DFT-r2SCAN gives TiIr₂Al₃ (space group Pmc2₁, #26) an unscreened free-carrier plasma energy ħω_p of 2.82 eV, an unscreened plasma energy (minimum over polarisation directions) of 1.14 eV, a lowest bulk plasmon energy of 19.56 eV, a total solar absorptance of an opaque surface of 48 %, a T_vis of a 10 nm film of 24 % and a spectral extent of optical hyperbolicity of 0.14 eV.
DFT-r2SCAN predicts that Ag₅Se (space group Cmmm, #65) has an unscreened free-carrier plasma energy ħω_p of 4.87 eV, an unscreened plasma energy (minimum over polarisation directions) of 4.33 eV, a lowest bulk plasmon energy of 10.65 eV, a −Re(ε)/Im(ε) at a wavelength of 633 nm of 0.10, a total solar absorptance of an opaque surface of 45 % and a T_vis of a 10 nm film of 30 %.
DFT-r2SCAN gives Zr₆RuIn₂ (space group P-62m, #189) an unscreened free-carrier plasma energy ħω_p of 3.22 eV, an unscreened plasma energy (minimum over polarisation directions) of 2.12 eV, a lowest bulk plasmon energy of 15.27 eV, a total solar absorptance of an opaque surface of 44 %, a T_vis of a 10 nm film of 25 % and a spectral extent of optical hyperbolicity of 0.00 eV.
DFT-r2SCAN gives La₃Ag₂Zn₃ (space group Cmcm, #63) an unscreened free-carrier plasma energy ħω_p of 2.58 eV, an unscreened plasma energy (minimum over polarisation directions) of 2.39 eV, a lowest bulk plasmon energy of 11.65 eV, a −Re(ε)/Im(ε) at a wavelength of 633 nm of 0.74, a total solar absorptance of an opaque surface of 34 % and a T_vis of a 10 nm film of 33 %.
DFT-r2SCAN predicts that AuGaSn (space group F-43m, #216) has an unscreened free-carrier plasma energy ħω_p of 7.00 eV, a lowest bulk plasmon energy of 13.51 eV, a −Re(ε)/Im(ε) at a wavelength of 633 nm of 0.54, a total solar absorptance of an opaque surface of 27 %, a T_vis of a 10 nm film of 13 % and an absorptive part ε2 of the interband dielectric function averaged from 800 to 2500 nm of 33.
r2SCAN+rVV10 gives NiCoSe₄ (space group P2/m, #10) an unscreened free-carrier plasma energy ħω_p of 3.76 eV, an unscreened plasma energy (minimum over polarisation directions) of 2.81 eV, a lowest bulk plasmon energy of 21.37 eV, a −Re(ε)/Im(ε) at a wavelength of 633 nm of 0.02, a total solar absorptance of an opaque surface of 44 % and a T_vis of a 10 nm film of 23 %.
DFT-r2SCAN predicts that Y₂Pt₃Zn (space group P6₃/mmc, #194) has an unscreened free-carrier plasma energy ħω_p of 4.03 eV, an unscreened plasma energy (minimum over polarisation directions) of 3.26 eV, a lowest bulk plasmon energy of 11.75 eV, a total solar absorptance of an opaque surface of 42 %, a T_vis of a 10 nm film of 21 % and a spectral extent of optical hyperbolicity of 0.00 eV.
DFT-r2SCAN predicts that La₄Ni₃Ge (space group Pmm2, #25) has an unscreened free-carrier plasma energy ħω_p of 2.31 eV, an unscreened plasma energy (minimum over polarisation directions) of 1.83 eV, a lowest bulk plasmon energy of 11.65 eV, a total solar absorptance of an opaque surface of 44 %, a T_vis of a 10 nm film of 22 % and a spectral extent of optical hyperbolicity of 0.00 eV.
DFT-r2SCAN predicts that TaMnFeCo (space group F-43m, #216) has an unscreened free-carrier plasma energy ħω_p of 3.62 eV, a lowest bulk plasmon energy of 17.09 eV, a total solar absorptance of an opaque surface of 44 %, a T_vis of a 10 nm film of 15 % and an absorptive part ε2 of the interband dielectric function averaged from 800 to 2500 nm of 29.
DFT-r2SCAN gives Zn4InAs3 (space group R-3m) an unscreened free-carrier plasma energy ħω_p of 2.40 eV, an unscreened plasma energy (minimum over polarisation directions) of 2.06 eV, a lowest bulk plasmon energy of 0.62 eV, an interband transition threshold of 0.77 eV, a width of the transparent region above the plasmon frequency of 0.15 eV and a total solar absorptance of an opaque surface of 57 %.
DFT-r2SCAN predicts that Hf₆Os₇Al₁₆ (space group Fm-3m, #225) has an unscreened free-carrier plasma energy ħω_p of 2.14 eV, a lowest bulk plasmon energy of 19.84 eV, a −Re(ε)/Im(ε) at a wavelength of 633 nm of 0.00, a total solar absorptance of an opaque surface of 41 %, a T_vis of a 10 nm film of 29 % and an absorptive part ε2 of the interband dielectric function averaged from 800 to 2500 nm of 51.
DFT-r2SCAN gives Ca₂Au₃Al₄Si (space group P-4m2, #115) an unscreened free-carrier plasma energy ħω_p of 5.30 eV, an unscreened plasma energy (minimum over polarisation directions) of 3.77 eV, a lowest bulk plasmon energy of 13.38 eV, a −Re(ε)/Im(ε) at a wavelength of 633 nm of 0.42, a total solar absorptance of an opaque surface of 34 % and a T_vis of a 10 nm film of 31 %.
DFT-r2SCAN gives Rh₆Zn₅Sb (space group Immm, #71) an unscreened free-carrier plasma energy ħω_p of 5.22 eV, an unscreened plasma energy (minimum over polarisation directions) of 4.88 eV, a lowest bulk plasmon energy of 18.60 eV, a total solar absorptance of an opaque surface of 43 %, a T_vis of a 10 nm film of 25 % and a spectral extent of optical hyperbolicity of 0.00 eV.
DFT-r2SCAN gives La₂IrAgAl (space group P2₁/m, #11) an unscreened free-carrier plasma energy ħω_p of 2.84 eV, an unscreened plasma energy (minimum over polarisation directions) of 2.43 eV, a lowest bulk plasmon energy of 12.61 eV, a −Re(ε)/Im(ε) at a wavelength of 633 nm of 0.13, a total solar absorptance of an opaque surface of 42 % and a T_vis of a 10 nm film of 28 %.
DFT-r2SCAN gives Li₂Sm₂Ge₃ (space group Cmcm, #63) an unscreened free-carrier plasma energy ħω_p of 2.13 eV, an unscreened plasma energy (minimum over polarisation directions) of 1.46 eV, a lowest bulk plasmon energy of 14.87 eV, a total solar absorptance of an opaque surface of 52 %, a T_vis of a 10 nm film of 23 % and a spectral extent of optical hyperbolicity of 0.00 eV.
DFT-r2SCAN predicts that Pd3ZnAl2 (space group P4/mmm) has an unscreened free-carrier plasma energy ħω_p of 7.57 eV, a lowest bulk plasmon energy of 16.78 eV, a −Re(ε)/Im(ε) at a wavelength of 633 nm of 3.0, a total solar absorptance of an opaque surface of 24 %, a T_vis of a 10 nm film of 63 % and a spectral extent of optical hyperbolicity of 0.00 eV.
DFT-r2SCAN gives AgAl (space group P2₁/m, #11) an unscreened free-carrier plasma energy ħω_p of 5.88 eV, an unscreened plasma energy (minimum over polarisation directions) of 5.30 eV, a lowest bulk plasmon energy of 12.34 eV, a −Re(ε)/Im(ε) at a wavelength of 633 nm of 0.22, a total solar absorptance of an opaque surface of 30 % and a T_vis of a 10 nm film of 13 %.
DFT-r2SCAN predicts that Y₂RhCu (space group Fm-3m, #225) has an unscreened free-carrier plasma energy ħω_p of 5.52 eV, a lowest bulk plasmon energy of 11.71 eV, a −Re(ε)/Im(ε) at a wavelength of 633 nm of 0.24, a total solar absorptance of an opaque surface of 40 %, a T_vis of a 10 nm film of 43 % and an absorptive part ε2 of the interband dielectric function averaged from 800 to 2500 nm of 20.
DFT-r2SCAN predicts that Zr₃Ru₃SiP₂ (space group P-62m, #189) has an unscreened free-carrier plasma energy ħω_p of 3.41 eV, an unscreened plasma energy (minimum over polarisation directions) of 2.57 eV, a lowest bulk plasmon energy of 20.83 eV, a total solar absorptance of an opaque surface of 47 %, a T_vis of a 10 nm film of 17 % and a spectral extent of optical hyperbolicity of 0.00 eV.
DFT-r2SCAN gives Yb2Pd2In (space group P4/mbm) an unscreened free-carrier plasma energy ħω_p of 3.10 eV, a lowest bulk plasmon energy of 11.84 eV, a −Re(ε)/Im(ε) at a wavelength of 633 nm of 0.61, a total solar absorptance of an opaque surface of 33 %, a T_vis of a 10 nm film of 33 % and a spectral extent of optical hyperbolicity of 0.00 eV.
DFT-r2SCAN gives Pd2Pt3Zn4 (space group P-3m1) an unscreened free-carrier plasma energy ħω_p of 5.50 eV, an unscreened plasma energy (minimum over polarisation directions) of 4.70 eV, a lowest bulk plasmon energy of 18.85 eV, a −Re(ε)/Im(ε) at a wavelength of 633 nm of 0.63, a total solar absorptance of an opaque surface of 33 % and a T_vis of a 10 nm film of 31 %.
DFT-r2SCAN predicts that ordered Hf₀.₅Ti₀.₅N (space group R-3m, #166) has an unscreened free-carrier plasma energy ħω_p of 7.12 eV, an unscreened plasma energy (minimum over polarisation directions) of 6.43 eV, a lowest bulk plasmon energy of 15.43 eV, a −Re(ε)/Im(ε) at a wavelength of 633 nm of 3.1, a total solar absorptance of an opaque surface of 21 % and a T_vis of a 10 nm film of 62 %.
DFT-r2SCAN gives LaPt₂Al₃ (space group P6/mmm, #191) an unscreened free-carrier plasma energy ħω_p of 5.80 eV, an unscreened plasma energy (minimum over polarisation directions) of 5.71 eV, a lowest bulk plasmon energy of 14.92 eV, a −Re(ε)/Im(ε) at a wavelength of 633 nm of 0.39, a total solar absorptance of an opaque surface of 38 % and a T_vis of a 10 nm film of 33 %.
DFT-r2SCAN predicts that WRu₅Ga₄ (space group P4/mmm, #123) has an unscreened free-carrier plasma energy ħω_p of 5.50 eV, an unscreened plasma energy (minimum over polarisation directions) of 3.14 eV, a lowest bulk plasmon energy of 22.16 eV, a total solar absorptance of an opaque surface of 43 %, a T_vis of a 10 nm film of 24 % and a spectral extent of optical hyperbolicity of 0.00 eV.
DFT-r2SCAN predicts that Sc₂Ni₃IrGe₄ (space group P-4m2, #115) has an unscreened free-carrier plasma energy ħω_p of 4.37 eV, an unscreened plasma energy (minimum over polarisation directions) of 4.29 eV, a lowest bulk plasmon energy of 18.03 eV, a total solar absorptance of an opaque surface of 44 %, a T_vis of a 10 nm film of 25 % and a spectral extent of optical hyperbolicity of 0.00 eV.
DFT-r2SCAN predicts that Co₂ZnIn (space group Pmmm, #47) has an unscreened free-carrier plasma energy ħω_p of 6.39 eV, an unscreened plasma energy (minimum over polarisation directions) of 6.18 eV, a lowest bulk plasmon energy of 13.87 eV, a total solar absorptance of an opaque surface of 42 %, a T_vis of a 10 nm film of 32 % and a spectral extent of optical hyperbolicity of 0.00 eV.
DFT-r2SCAN predicts that Ca2Ag2Si (space group C2/c) has an unscreened free-carrier plasma energy ħω_p of 2.13 eV, an unscreened plasma energy (minimum over polarisation directions) of 1.78 eV, a lowest bulk plasmon energy of 11.35 eV, a −Re(ε)/Im(ε) at a wavelength of 633 nm of 0.32, a total solar absorptance of an opaque surface of 42 % and a T_vis of a 10 nm film of 27 %.
DFT-r2SCAN gives NiIrSn₄ (space group P4/mmm, #123) an unscreened free-carrier plasma energy ħω_p of 5.06 eV, an unscreened plasma energy (minimum over polarisation directions) of 4.66 eV, a lowest bulk plasmon energy of 15.68 eV, a total solar absorptance of an opaque surface of 42 %, a T_vis of a 10 nm film of 21 % and a spectral extent of optical hyperbolicity of 0.00 eV.
DFT-r2SCAN predicts that SrPdGaSn (space group R3m, #160) has an unscreened free-carrier plasma energy ħω_p of 4.69 eV, an unscreened plasma energy (minimum over polarisation directions) of 3.52 eV, a lowest bulk plasmon energy of 12.30 eV, a −Re(ε)/Im(ε) at a wavelength of 633 nm of 0.51, a total solar absorptance of an opaque surface of 45 % and a T_vis of a 10 nm film of 43 %.
DFT-r2SCAN predicts that Ti₈Cu₃Ag (space group P4/mmm, #123) has an unscreened free-carrier plasma energy ħω_p of 3.01 eV, an unscreened plasma energy (minimum over polarisation directions) of 2.35 eV, a lowest bulk plasmon energy of 14.64 eV, a −Re(ε)/Im(ε) at a wavelength of 633 nm of 0.05, a total solar absorptance of an opaque surface of 40 % and a T_vis of a 10 nm film of 16 %.
DFT-r2SCAN gives Ru₉Zn₇Sb₈ (space group Fm-3m, #225) an unscreened free-carrier plasma energy ħω_p of 2.02 eV, a lowest bulk plasmon energy of 19.62 eV, a total solar absorptance of an opaque surface of 53 %, a T_vis of a 10 nm film of 27 % and an absorptive part ε2 of the interband dielectric function averaged from 800 to 2500 nm of 24.
DFT-r2SCAN gives LaRhCuAl2 (space group P4/nmm) an unscreened free-carrier plasma energy ħω_p of 3.94 eV, an unscreened plasma energy (minimum over polarisation directions) of 3.43 eV, a lowest bulk plasmon energy of 13.19 eV, a −Re(ε)/Im(ε) at a wavelength of 633 nm of 0.34, a total solar absorptance of an opaque surface of 38 % and a T_vis of a 10 nm film of 27 %.